Simulation summary

[r²SCAN+SOC] ZnBiP (I212121): density of states within about 0.2 eV of the Fermi level = 0.022 states/eV per atom
[r²SCAN] Y3AlN (Pm-3m), (111) biaxial strain, ε = +0.8%: volume = 22 Å³ per atom
[MACE-MPA-0+D3(BJ) (machine-learned potential)] Ba3MgCd2O6 (C2): volume = 19 Å³ per atom
[LDA] LaLiZn2Al (Imm2): density of states within about 0.2 eV of the Fermi level = 0.814 states/eV per atom